Task: estimate the HSE06 result for a Zn substitutional on Si (Zn$_{Si}$) in 3C-silicon carbide (3C polytype, charge 0, spin 1, about C3v symmetry, nucleus: Si with 4 C at 1.87 to 1.90 Å, 1.87 Å from the atom with the most spin, mean of 6 alike) (remark: the isotropic part lacks core polarization).
Answer: principal ²⁹Si hyperfine value (smallest in size) 8.20 MHz, principal ²⁹Si hyperfine value (middle in size) 10.2 MHz and principal ²⁹Si hyperfine value (largest in size) 10.8 MHz